[HSE06] K₃GdI₃Br₃ (No. 146): calculated smallest direct band-gap energy Eg,dir = 4.67 eV
[r2SCAN] MgCdSeS (100) surface (No. 29): E_surf = 0.47 J m-2
[r2SCAN] Ca3Co4Ge4 (I-43m): maximum local magnetic moment = 1.04 μ_B, saturation magnetic polarisation Js = 0.00 T, magnitude of the spin polarization at the Fermi level = 0.00 %, ferromagnetic stabilization energy relative to the lowest competing magnetic order = -29 meV per magnetic atom
[the study of a defect in HSE06 (with r²SCAN's lattice and size correction)] Be2Sn2As3P (C2), Cr on Sn's site: acceptor transition level of the defect above the valence band maximum (HSE06) = 0.38 eV, deepest defect transition level measured from the nearer of the VBM and CBM (HSE06) = 0.38 eV
[r²SCAN+rVV10, against HSE06's band edges] Ga₇Te₁₀ (No. 155), Li at the Ga position (Li_Ga): energy of the defect's acceptor level (E_VBM = 0) = 0.80 eV, ionization energy of the deepest defect level, measured from the nearer band edge = 0.78 eV
[HSE06] inverse perovskite Ba₃SiO: net spin moment = 0.00 μB/atom
[r2SCAN] SrLuCuS₃ (No. 63), elements: metals: minimum anti-site pair energy = 2.05 eV
[r²SCAN+rVV10] Cu₂MgGeTe₄ (No. 121): ionisation energy of a hydrogen-like donor = 21.3 meV, aB* of a hydrogen-like donor = 24.3 Å, static dielectric constant for point-charge screening = 13.9
[r2SCAN] NaAg₃HfS₄ (110) surface (No. 215): E_surf = 0.52 J m-2
[r2SCAN] Sr₂Ir (No. 225): net spin moment = 0.00 μB/atom
[r²SCANh] MgSnP₂ (No. 122): calculated smallest direct band-gap energy Eg,dir = 2.29 eV, calculated energy gap including spin-orbit interaction = 2.28 eV, mass density = 3.42 g/cm³, decomposition energy (negative if stable) = -10 meV per atom
[PBEsol] ZrSiS (P4/nmm): net spin moment = 0.00 μB/atom